DFT results

According to r2SCAN+U, CuMgO7V2 in P2/c has a largest atom-resolved magnetic moment of 0.66 μB, a μ_0M_s of 0.00 T and an E(lowest non-FM order) − E(FM) of -7 meV per magnetic atom.